## Si₂Sn₂Ti₆Zr (R3m, No. 160)
PET-OMAD-S (machine-learned potential) results
G_Hill: 47.91 GPa
Young's modulus (Voigt–Reuss–Hill average): 127.0 GPa
highest Γ-point phonon frequency of the simulation cell: 357.8 cm⁻¹
ΔH_mix relative to ZrTi₆Sn₄ (R-3m) and ZrTi₆Si₄ (R-3m): 48.03 meV atom⁻¹
Poisson's ratio (Hill): 0.326
polycrystalline longitudinal elastic wave velocity v_l: 5.593 km s⁻¹

## AgF₄Mg (P2₁/c, No. 14)
SevenNet-0 (machine-learned potential) results
remark: doubtful: the cell is unstable against strain in DFT
G_Hill: 18.68 GPa
Young's modulus (Voigt–Reuss–Hill average): 51.31 GPa
Poisson's ratio (Hill): 0.373
polycrystalline longitudinal elastic wave velocity v_l: 4.601 km s⁻¹
polycrystalline shear wave velocity: 2.069 km s⁻¹
elastic-constant Debye temperature T_D: 293.9 K

## Ni₄Si₄Zr₃ (Immm, No. 71)
MACE-MPA-0 (machine-learned potential) results
G_Hill: 107.3 GPa
Young's modulus (Voigt–Reuss–Hill average): 265.4 GPa
highest Γ-point phonon frequency of the simulation cell: 381.4 cm⁻¹
Poisson's ratio (Hill): 0.237
polycrystalline longitudinal elastic wave velocity v_l: 6.916 km s⁻¹
polycrystalline shear wave velocity: 4.062 km s⁻¹

## AgLaSi (Cmcm, No. 63)
PET-OMAD-S (machine-learned potential) results
G_Hill: 42.75 GPa
Young's modulus (Voigt–Reuss–Hill average): 108.4 GPa
Poisson's ratio (Hill): 0.268
polycrystalline longitudinal elastic wave velocity v_l: 4.454 km s⁻¹
polycrystalline shear wave velocity: 2.508 km s⁻¹
elastic-constant Debye temperature T_D: 294.8 K